Computed values

According to DD-PBE0 on HSE06 geometries, the Cu_i–La_Hf center in baddeleyite-type HfO2 (charge +1, spin 1/2, about C1 symmetry, nucleus: La with 7 O at 2.23 to 2.46 Å, part of the defect, 3.07 Å from the atom with the most spin) has a net unpaired spin inside the atomic Voronoi polyhedron of -0.002 electrons.